With r2SCAN, we obtain for Zn3In2O6 (space group P1, #1) a bulk modulus under hydrostatic loading of 144 GPa.

With r2SCAN, we obtain for K2SrV4O12 (space group P4/nbm) a bulk modulus under hydrostatic loading of 43.3 GPa.

With r2SCAN, we obtain for K3LiSi4 (space group Pnma, #62) a bulk modulus under hydrostatic loading of 19.9 GPa.

Calculations on YAlSe3 (space group Ama2) with r2SCAN+rVV10 yield a bulk modulus under hydrostatic loading of 18.9 GPa.

Calculations on Ba(OH)I (space group Pnma) with r2SCAN+rVV10 yield a bulk modulus under hydrostatic loading of 24.3 GPa.

With r2SCAN+rVV10, we obtain for GeVSe4 (space group P2/m, #10) a bulk modulus under hydrostatic loading of 24.3 GPa.

With r2SCAN+rVV10, we obtain for Mg2Al2Se3S2 (space group P-3m1) a bulk modulus under hydrostatic loading of 38.4 GPa.

Calculations on Ba3Bi4O (space group P2_1/c, #14) with r2SCAN+rVV10 yield a bulk modulus under hydrostatic loading of 28.7 GPa.

Calculations on Hf(Se2O5)(SeO4) (space group Cc, #9) with r2SCAN yield a bulk modulus under hydrostatic loading of 46.9 GPa.

With r2SCAN+rVV10, we obtain for TeSO5 (space group P-1, #2) a bulk modulus under hydrostatic loading of 42.0 GPa.

Calculations on 3C-BaRuO3 with r2SCAN yield a bulk modulus under hydrostatic loading of 175 GPa.

With r2SCAN, we obtain for Yb3Ir3Ga8 (space group Immm) a bulk modulus under hydrostatic loading of 97.7 GPa.

Calculations on CdSiAsP (space group I2_12_12_1, #24) with r2SCAN yield a bulk modulus under hydrostatic loading of 75.1 GPa.

With r2SCAN, we obtain for CaNi4In (space group F-43m, #216) a bulk modulus under hydrostatic loading of 123 GPa.

With r2SCAN, we obtain for Y3In5S12 (space group P2_1/m, #11) a bulk modulus under hydrostatic loading of 62.8 GPa.

With r2SCAN, we obtain for Ti6InC (space group R-3, #148) a bulk modulus under hydrostatic loading of 125 GPa.